DFT results

With r2SCAN+rVV10, we obtain for cobalt at the aluminum position (CoAl) in ordered Ga0.5Al0.5Sb (P-4m2, tetragonal) (atomically ordered alloy) a distance from the Co atom to its nearest neighbour, Sb (charge 0) of 2.51 Å, a displacement of the Co atom from the lattice site (charge 0) of 0.03 Å, a distance from the Co atom to its nearest neighbour, Sb (charge -1) of 2.53 Å and a displacement of the Co atom from the lattice site (charge -1) of 0.02 Å.